At the DFT (PBEsol) level, tetragonal Mg4PbP2As2 [P4/mmm, No. 123] shows a DOS within ~0.4 eV of E_F of 0.496 states/eV per atom.
At the DFT (PBEsol) level, the (010) surface of ReFeP [Pnma] (7.5 Å film) shows a computed bandgap of 0.00 eV.
According to DFT (PBEsol), Cu4Ge2Se5S [P1] has a volume of 20.6 Å3/atom.
According to WC, the rhombohedral LuLaO2(11-20) surface [R-3m, No. 166] (5.1 Å thin film) (remark: doubtful: it includes the strain energy of another functional's geometry) has a surface energy of 1.77 J/m2.
According to HSE06 hybrid DFT, a neutral vacancy on the antimony sublattice in tetragonal GaB4P4Sb [I-4, No. 82] (supercell size: 40 atoms, reference: pure elements) (remark: doubtful: it includes the strain energy of another functional's geometry) has a formation enthalpy of 4.60 eV.
According to vdW-DF3-opt1, the (100) surface of PdCuAsO [P4/nmm] (7.8 Å film) has a DOS within ~0.2 eV of E_F of 0.477 states/eV per atom.
At the HISS level, the tetragonal TiTaNiAu(110) surface [P4mm, No. 99] (4.5 Å thin film) (remark: doubtful: it includes the strain energy of another functional's geometry) shows a surface energy of 2.23 J/m2.
At the r2SCAN meta-GGA level, hexagonal MoCr2 [P6_3/mmc, No. 194] shows a volume of 12.9 Å3/atom.
According to DFT (PBEsol), the tetragonal Mn3Co5Ni2(110) surface [P4/mmm, No. 123] (6.9 Å thin film) (remark: not the ground state) has a magnetic moment per atom of 2.01 μ_B/atom.
According to HSE06 hybrid DFT, HfMoZr4N6 [Pm] has an enthalpy of formation of -1.56 eV per atom.
At the WC level, the orthorhombic TlF(010) surface [Pmmn, No. 59] (17.8 Å thin film) shows a computed minimum direct energy gap of 3.624 eV.
At the r²SCAN+rVV10 level, tetragonal Hf2Ni2AlSb [I-42d, No. 122] shows an enthalpy of formation of -0.70 eV per atom.
According to r2SCAN meta-GGA, tetragonal BaSr2LaIn4 [I4/mmm, No. 139] has a calculated density of 5.536 g cm⁻³, an average nearest-neighbor distance ⟨d_NN⟩ of 3.482 Å, a lattice constant a of 5.786 Å, a lattice parameter c of 32.64 Å, an average distance from Sr to its 8 nearest neighbors of 3.563 Å and an average distance from Ba to its 8 nearest neighbors of 3.631 Å.
At the DFT (PBEsol) level, the tetragonal Ti4FeZn(110) surface [P4/mmm, No. 123] (4.2 Å thin film) shows a surface energy of 2.08 J/m2.
At the r2SCAN meta-GGA level, Cr substituting for Mo in Ta3Mo2Rh [P4/mmm] (1 in 8) shows a lattice constant a of 3.208 Å, a lattice parameter c of 9.509 Å, an average bond length at the dopant site (14 nearest neighbors) of 2.931 Å and a per-atom volume change ΔV/V_0 of -1.004 %.
According to r²SCAN+rVV10, the tetragonal Sc4FeCo3(100) surface [I4/mmm, No. 139] (6.5 Å thin film) has a DOS within ~0.2 eV of E_F of 0.797 states/eV per atom and a largest local spin magnetic moment μ_spin of 2.676 μ_B.